Calculations on trirutile Li2TiF6 with r²SCAN yield a LTC in the direction of easiest heat flow at room temperature from the phonon Boltzmann equation at the r2SCAN level of 3.07 W/(m·K).